Calculations on an O atom (bonded to 2 In and 1 Ga at 1.84 to 2.18 Å) in low-density amorphous InGaZnO4 (5.24 g/cm³) (pristine structure from quench run 6) with r²SCAN with semicore states (remark: such values missed their lab check; a learned potential made the glass) yield a ¹⁷O quadrupole coupling constant (C_Q) of 3.30 MHz.
With harmonic transition-state theory on rev-vdW-DF2, we obtain for SiFI2* ⟶ SiFI* + I* at the Si-terminated (011) facet of PtSi (lattice constants b < a < c) (remark: this method missed its lab check on barriers; the saddle has no imaginary mode on a rigid slab) a log10 of the forward rate constant in s⁻¹ at 200 °C of 12.2, a log10 of the forward rate constant in s⁻¹ at 300 °C of 12.3, a log10 of the forward rate constant in s⁻¹ at 400 °C of 12.3 and a log10(k_rev/s⁻¹) at 300 °C, per site at unit coverages of 8.1.
With r²SCAN, we obtain for Cl at the asymmetric 61.9° grain boundary (1 -5 5)/(-7 -1 1) (Σ17) in fluorite CoSi2 (lowest-energy configuration from the search, coverage 3.96 nm⁻²) (remark: the solute changed the boundary's structure; a lower structure may exist) a closest Cl-Si approach of 2.17 Å, an average net Bader charge per Cl solute atom of -0.71 e and a mean Voronoi volume of the chlorine solutes of 18.8 Å^3.
With ωB97M-V//r²SCAN+rVV10, we obtain for CO adsorbed on hydroxylated wurtzite ZnO(10-10), with 3.0 terminal OH, 3.0 bridging OH and 3.0 H2O per nm² (coverage 0.75 per nm², intact) (remark: not checked against measurements; at best metastable, as a reacted form is lower in r2SCAN+rVV10) an adsorption energy, defined as E(adsorbate/surface) − E(surface) − E(free adsorbate) of -0.21 eV.
Calculations on gaseous IrH2F (name: fluorodihydridoiridium) with ωB97M-V without VV10//ωB97X-D3(BJ) (remark: not checked against measurements) yield an orientationally averaged static electronic polarizability of 5.71 Å^3.
Calculations on the gas-phase reaction PMe2(hmds) → PMe2 + hmds (hmds: bis(trimethylsilyl)amido) with a collision-limit estimate on CCSD(T)//PBE0-D3(BJ) (remark: not checked against measurements) yield a log₁₀ of the upper-bound high-pressure-limit rate coefficient in s⁻¹ at 200 °C of -16.7, a log₁₀ of the upper-bound high-pressure-limit rate coefficient in s⁻¹ at 300 °C of -10.1 and a log₁₀ of the upper-bound high-pressure-limit rate coefficient in s⁻¹ at 400 °C of -5.5.
With ωB97M-V//ωB97X-D3(BJ), we obtain for gaseous MoCp(allyl) (name: (allyl)(cyclopentadienyl)molybdenum) (remark: not checked against measurements; a ground state's spin is unsure) an IP_vert of 6.55 eV, an adiabatic ionization potential of 6.04 eV, a vertical electron affinity EA_v of 0.43 eV, an adiabatic electron affinity EA_ad of 0.68 eV and a first VDE of the corresponding monoanion of 0.80 eV.
Calculations on (cyclopentadienyl)tris(dimethylamido)hafnium adsorbed on a full inhibitor layer of methanesulfonic acid (bound by MeSO3H + OH* → CH3SO3* + H2O; 4.2 per nm²) on a-HfO2 with an OH site density of 6.7 sites/nm² (1.19 nm² periodic slab, gas held at 10 Pa) with transition-state theory on HSE06-D3(BJ)//r²SCAN+rVV10 (remark: not checked against measurements; one patch of a glass that a learned potential made; with estimated vibrations) yield a log10 θeq of the intact molecule at 250 °C, neglecting reactions of -7.7.